According to r2SCAN+rVV10//rev-vdW-DF2, the CH3OH* → CH2OH* + H* step on rhodium(111) carrying 2.5 preadsorbed N,N'-dimethylacetamidinate (Me-amd) ligands per nm² (1.57 nm² cell, Me-amd: N,N'-dimethylacetamidinate) (remark: the same calculation in rev-vdW-DF2 missed its lab check on clean surfaces' barriers; the slab's lower magnetic state isn't used) has an activation barrier from the adsorbed reactant of 0.76 eV and a reverse activation barrier from the separately adsorbed products of 0.97 eV.
According to optB88-vdW//rev-vdW-DF2, the reaction Mo((CH3)3CN)(N(CH3)2)2* → Mo(N(CH3)2)2* + (CH3)3CN* on Mo/Si-terminated tetragonal MoSi2(110) (remark: the same calculation in rev-vdW-DF2 missed its lab check) has an activation barrier from the adsorbed reactant of 1.10 eV.
At the rev-vdW-DF2 level, the dissociation of adsorbed HfNF3 into adsorbed HfNF2 and F on the Hf/N-terminated HfN(100) surface (remark: this method missed its lab check) shows an activation barrier from the adsorbed reactant of 1.23 eV.
At the r2SCAN+rVV10//rev-vdW-DF2 level, the reaction AlH2(iPr-amd)* → AlH2* + iPr-amd* on Co(0001) (iPr-amd: N,N'-diisopropylacetamidinate) (remark: the same calculation in rev-vdW-DF2 missed its lab check; its magnetic state may differ from rev-vdW-DF2's; only an estimate, as no saddle converged; a reactant or product has no intact minimum; further bonds break past the saddle) shows an activation barrier from the adsorbed reactant of 1.41 eV and an energy of the transition state relative to the gas-phase reactant of -0.97 eV.
At the optB88-vdW//rev-vdW-DF2 level, the reaction Ru(CH2CHCHCH2)(PhEt)* → Ru(CH2CHCHCH2)* + PhEt* on Ru(10-15) precovered with 1.2 PhEt per nm² (1.69 nm² cell, PhEt: ethylbenzene) (remark: the same calculation in rev-vdW-DF2 missed its lab check on clean surfaces' barriers; an adsorbate's ring lies on the surface, and has nearly left its metal; the barrier may be too high, as the path starts above the reactants' lowest state; the saddle has no imaginary mode on a rigid slab) shows an activation barrier from the adsorbed reactant of 0.70 eV.
At the r2SCAN+rVV10//rev-vdW-DF2 level, the WBr* → W* + Br* elementary step on the (112) facet of tetragonal WSi2 (Si termination, 14.5 Si/nm² precoverage) (periodic surface cell of 1.24 square nanometres) (remark: the same calculation in rev-vdW-DF2 missed its lab check on clean surfaces' barriers; the surface itself rearranges; the layer rearranges into a lower form than its reference; the barrier may be too high, as the path starts above the reactants' lowest state; the search may have missed a lower arrangement of the layer) shows an activation barrier from the adsorbed reactant of 0.67 eV.
At the RPBE//rev-vdW-DF2 level, N2O* → N2* + O* on Ir(111) already carrying 2.9 × 10¹⁴ PF3/cm² (periodic surface cell of 1.03 square nanometres) (remark: the reactant is unbound in this method, so this means little) shows an activation barrier from the adsorbed reactant of 0.17 eV.
According to optB88-vdW//rev-vdW-DF2, surface decomposition of CH3CCHC* to CH2CCHC* + H* on the Al termination of Ni2Al3(10-11) (remark: the same calculation in rev-vdW-DF2 missed its lab check) has an activation barrier from the adsorbed reactant of 1.06 eV.
At the rev-vdW-DF2 level, the reaction Ni(tmeda)Cl2* → Ni(CH3N(CH3)CH2CHN(CH3)CH3)Cl2* + H* on Al/Ni-terminated NiAl(110) precovered with 7.3 CH3 per nm² (1.64 nm² cell, tmeda: tetramethylethylenediamine) (remark: this method missed its lab check on clean surfaces' barriers) shows an activation barrier from the adsorbed reactant of 2.87 eV, an energy of the transition state relative to the gas-phase reactant of 1.75 eV and an energy of the transition state less that on the clean surface, both relative to the gas of 1.20 eV.
At the rev-vdW-DF2 level, the reaction MoCp2Cl2* → MoCpCl2* + (Cp)* on Mo(110) precovered with 1.7 (Cp) per nm² (1.75 nm² cell) (remark: this method missed its lab check on clean surfaces' barriers; an adsorbed state may be short-lived; the path may rise further; only an estimate, as no saddle converged) shows an activation barrier from the adsorbed reactant of 0.49 eV.
According to optB88-vdW//rev-vdW-DF2, SiH4* dissociation to SiH3* + H* over Si-precovered, Si-terminated Mo3Si(110) (17.7 adatoms/nm²) (periodic surface cell of 1.35 square nanometres) (remark: the same calculation in rev-vdW-DF2 missed its lab check on clean surfaces' barriers; the saddle has no imaginary mode on a rigid slab; the search may have missed a lower arrangement of the layer) has an activation barrier from the adsorbed reactant of 0.80 eV and an energy of the transition state relative to the gas-phase reactant of 0.41 eV.
At the RPBE//rev-vdW-DF2 level, the reaction SiCl2CH2CHCH2* → SiClCH2CHCH2* + Cl* on Co/Si-terminated CoSi2(110) shows an activation barrier from the adsorbed reactant of 0.17 eV.
At the RPBE//rev-vdW-DF2 level, the reaction Rh(CH2CHCH2)(CO)2* → Rh(CH2CHCH2)(CO)* + CO* on Si-terminated MnP-type RhSi(011) (axes b < a < c) precovered with 3.8 N(CH3)2 per nm² (periodic surface cell of 1.58 square nanometres) (remark: the reactant is unbound in this method, so this means little) shows an activation barrier from the adsorbed reactant of 0.75 eV.
At the r2SCAN+rVV10//rev-vdW-DF2 level, the reaction Ni(Me-amd)2* → Ni(Me-amd)* + Me-amd* on Ni/Si-terminated NiSi(111) precovered with 5.2 Cl per nm² (1.54 nm² cell, Me-amd: N,N'-dimethylacetamidinate) (remark: the same calculation in rev-vdW-DF2 missed its lab check on clean surfaces' barriers; the layer rearranges into a higher form than its reference, and a lower one may exist; the saddle has no imaginary mode on a rigid slab; the surface itself rearranges; the search may have missed a lower arrangement of the layer) shows an activation barrier from the adsorbed reactant of 0.15 eV.
According to RPBE//rev-vdW-DF2, the reaction Ru(Me-amd)* → Ru* + Me-amd* on Al/Ru-terminated RuAl(110) (Me-amd: N,N'-dimethylacetamidinate) has an activation barrier from the adsorbed reactant of 1.16 eV.
According to optB88-vdW//rev-vdW-DF2, the dissociation of adsorbed CH2NH2 into adsorbed CHNH2 and H on the Si/Ti-terminated Ti5Si3(0001) surface (remark: the same calculation in rev-vdW-DF2 missed its lab check; the program warned about an electronic state; the barrier may be too low, as DFT didn't follow the whole path) has an activation barrier from the adsorbed reactant of 0.99 eV.
According to r2SCAN+rVV10//rev-vdW-DF2, the reaction MoP(PF3)4* → MoP(PF3)3* + PF3* on Mo/N-terminated β-Mo2N(001) (remark: the same calculation in rev-vdW-DF2 missed its lab check; a pose with a barely broken bond is lower; the barrier may be too low, as DFT didn't follow the whole path; an earlier saddle may be higher) has an activation barrier from the adsorbed reactant of 0.25 eV.
At the RPBE//rev-vdW-DF2 level, the dissociation of adsorbed SiHCl3 into adsorbed SiCl3 and adsorbed H on the Si-terminated (011) surface of IrSi (b < a < c setting) precovered with 7.6 Si per nm² (periodic surface cell of 1.57 square nanometres) (remark: the reactant is unbound in this method, so this means little) shows an activation barrier from the adsorbed reactant of 0.40 eV.
According to optB88-vdW//rev-vdW-DF2, the reaction CuH* → Cu* + H* on Al/Cu-terminated θ-CuAl2(101) (remark: the same calculation in rev-vdW-DF2 missed its lab check) has an activation barrier from the adsorbed reactant of 0.11 eV.
At the optB88-vdW//rev-vdW-DF2 level, SiH3Cl* → SiH3* + Cl* on the Si-terminated TaSi2(10-12) surface with 7.9 CH3/nm² preadsorbed (periodic surface cell of 1.53 square nanometres) (remark: the same calculation in rev-vdW-DF2 missed its lab check on clean surfaces' barriers; the surface itself rearranges; an adsorbed state may be short-lived; it may split as it lands; the layer has a lower arrangement that the search missed; the barrier may be far too high, as the path may not begin at the reactant's lowest pose; the saddle has no imaginary mode on a rigid slab; further bonds break past the saddle) shows an activation barrier from the adsorbed reactant of 0.92 eV.
At the rev-vdW-DF2 level, the elementary step *SiCl2F → *SiClF + *Cl on the Si/Ti-terminated (131) facet of TiSi2 (C54 structure, a < b < c) (remark: this method missed its lab check) shows an activation barrier from the adsorbed reactant of 0.07 eV.
At the optB88-vdW//rev-vdW-DF2 level, the elementary step SiF3CH3* + * → CH3* + SiF3* on Si-terminated Mo5Si3(110) (remark: the same calculation in rev-vdW-DF2 missed its lab check) shows an activation barrier from the adsorbed reactant of 1.89 eV and an energy of the transition state relative to the gas-phase reactant of 1.49 eV.
At the RPBE//rev-vdW-DF2 level, the reaction AlH3(N(CH3)3)* → AlH2(N(CH3)3)* + H* on Al/Ir-terminated IrAl(110) precovered with 15.6 Ir per nm² (periodic surface cell of 1.02 square nanometres) (remark: a bond is so stretched that an adsorbate may be little more than its pieces; an adsorbed state may be short-lived; it may split as it lands) shows an activation barrier from the adsorbed reactant of 0.06 eV.
According to optB88-vdW//rev-vdW-DF2, the reaction Al(CH3CH(CH2)CH3)(CH3O)* → Al(CH3CH(CH2)CH3)* + CH3O* on Al-terminated D023-ZrAl3(110) (remark: the same calculation in rev-vdW-DF2 missed its lab check) has an activation barrier from the adsorbed reactant of 0.65 eV.